Computed values

r²SCAN on HSE06 geometries gives a Zr substitutional on Al (ZrAl) in AlN (charge 0, spin 1/2, about Cs symmetry, nucleus: Al with 4 N at 1.87 to 1.92 Å, 2.95 Å from the atom with the most spin, mean of 2 alike) (remark: the isotropic part lacks core polarization) a ²⁷Al isotropic hyperfine coupling constant of 5.60 MHz and a b(²⁷Al) = (A∥ − A_iso)/2 of -0.56 MHz.